Crystal  Symmetry  System  Method  Remark  Result
ordered Ta2Mo0.5W0.5CN2  No. 8  -  DFT (PBEsol)  -  DOS near EF (about ±0.4 eV) 0.178 states/eV per atom; ΔH_mix relative to Ta2WCN2 (Pm) and Ta2MoCN2 (Pm) -1.227 meV atom⁻¹
Hf5ZrN6  No. 187  W replacing Hf (W_Hf) (site 3 of 3), doped with 20% tungsten  DFT (PBE)  -  DOS near EF (about ±0.4 eV) 0.348 states/eV per atom
CrNbSe4  No. 31  -  DFT-LDA  -  DOS near EF (about ±0.4 eV) 0.499 states/eV per atom; spin polarisation near the Fermi level 11.03 %; largest atomic spin magnetic moment 2.218 Bohr magnetons
SnCdSeTe  No. 160  Sb replacing Sn (Sb_Sn), 1 out of 7  rVV10  -  DOS near EF (about ±0.4 eV) 0.206 states/eV per atom
ordered Hf0.5Ti0.5Si  No. 26  -  DFT (PBE)  doubtful: the average over energy may be far from the value at the Fermi level itself, and can even change the other way  DOS near EF (about ±0.4 eV) 0.371 states/eV per atom
C40 NbSi2  P6422  As substituting for Si, 16.7% As  WC  -  DOS near EF (about ±0.4 eV) 0.309 states/eV per atom
ordered Ba0.5Sr0.5NbO3  No. 123  neutral Sr self-interstitial (Sr_i), 30 atoms/cell  WC  -  DOS near EF (about ±0.4 eV) 0.264 states/eV per atom
CSi3  No. 115  neutral C on the Si site (C_Si) (next to 4 Si), 32 atoms/cell  vdW-DF  -  DOS near EF (about ±0.4 eV) 0.091 states/eV per atom
Sc2VN3  No. 164  Cd replacing vanadium (Cd_V), 1 out of 4  optB88-vdW  -  DOS near EF (about ±0.4 eV) 0.316 states/eV per atom
ordered Hf0.5Zr0.5N  No. 123  -  r2SCAN+rVV10  -  DOS near EF (about ±0.4 eV) 0.300 states/eV per atom
hcp Cu  P63/mmc  Zn substituting for Cu, under -1.2% of biaxial strain in the (0001) plane, 6.25% Zn  optB88-vdW  -  DOS near EF (about ±0.4 eV) 0.303 states/eV per atom
ordered Hf0.75Ti0.25N  No. 25  neutral vacancy on the Hf sublattice (V_Hf) (site 1 of 3), 32 atoms/cell  DFT (PBE)  -  DOS near EF (about ±0.4 eV) 0.295 states/eV per atom
In2Fe2CSe  P4mm  -  DFT (PBE)  -  DOS near EF (about ±0.4 eV) 0.572 states/eV per atom
PdAu2Cu5  No. 123  -  DFT (PBE)  -  DOS near EF (about ±0.4 eV) 0.292 states/eV per atom; isotropic shear modulus μ (Hill approximation) 47.56 GPa; E_Hill 128.6 GPa; c11 192.0 GPa; c12 117.5 GPa; c13 129.2 GPa
bcc iron  No. 229  neutral monovacancy (V_Fe), 32 atoms/cell  DFT (PBE)  -  DOS near EF (about ±0.4 eV) 1.000 states/eV per atom; spin polarisation near the Fermi level 18.22 %; total spin magnetic moment of the cell 69.21 Bohr magnetons; largest atomic spin magnetic moment 2.381 Bohr magnetons
Mo2CuNiAl8  No. 123  Cd replacing Al (Cd_Al), 1 out of 16  r2SCAN+rVV10  -  DOS near EF (about ±0.4 eV) 0.211 states/eV per atom
ordered NaZnAs0.5Sb0.5  No. 99  -  DFT (PBEsol)  doubtful  DOS near EF (about ±0.4 eV) 0.074 states/eV per atom
HfSeTe  -  Sb replacing Se (Sb_Se) in a sheet, doped with 25% antimony  r2SCAN meta-GGA  -  DOS near EF (about ±0.4 eV) 0.209 states/eV per atom
NbMoS2Se2  No. 156  -  r2SCAN+rVV10  doubtful  DOS near EF (about ±0.4 eV) 0.368 states/eV per atom
Fe2PtNiB2  No. 42  -  DFT (PBE)  -  DOS near EF (about ±0.4 eV) 0.732 states/eV per atom; spin polarisation near the Fermi level -32.73 %; largest atomic spin magnetic moment 2.130 Bohr magnetons
InAu2Bi  No. 187  Al replacing In (Al_In), 1 out of 8  r2SCAN meta-GGA  doubtful  DOS near EF (about ±0.4 eV) 0.339 states/eV per atom
Ni6Al7In2  No. 146  -  DFT (PBE)  -  DOS near EF (about ±0.4 eV) 0.299 states/eV per atom; ΔH_mix relative to Ni2In3 (P-3m1) and Ni2Al3 (P-3m1) 26.18 meV atom⁻¹
WPt3  No. 139  Re replacing W (Re_W), doped with 20% rhenium  DFT (PBE)  -  DOS near EF (about ±0.4 eV) 0.702 states/eV per atom
WNbS2Te2  No. 156  -  optB88-vdW  doubtful: the average over energy may be far from the value at the Fermi level itself, and can even change the other way  DOS near EF (about ±0.4 eV) 0.451 states/eV per atom